First-principles data

Compound; Case; Theory; Remark; Stretching force constant between Ta and N (the 4 nearest N) [eV/Å²]
c-boron nitride; Ta substituting for B (Ta_B), neutral defect with 2 unpaired electrons; GGA-PBEsol; "rough, as a distortion around the defect is nearly unstable; the force constants are rough"; 25.7